Simulation summary

crystal & functional & remark & hopping diffusion barrier in the easiest direction [eV] \\
\hline
a single Cu adatom on Cu(111) with Ni in a quarter of its top layer & RPBE & not checked against measurements; the added element's arrangement is assumed & 0.182 \\
single W adatom on a pseudomorphic W overlayer one atomic layer thick on Ru(0001) & RPBE & not checked against measurements; the added element's arrangement is assumed & 0.252 \\
single Nb adatom on a pseudomorphic Nb overlayer one atomic layer thick on W(110) & DFT (PBEsol) & not checked against measurements; the added element's arrangement is assumed & 0.278 \\
isolated Cu_ad on Mo(110) (biaxial tension, ε = 1.5%) & RPBE & not checked against measurements & 0.213 \\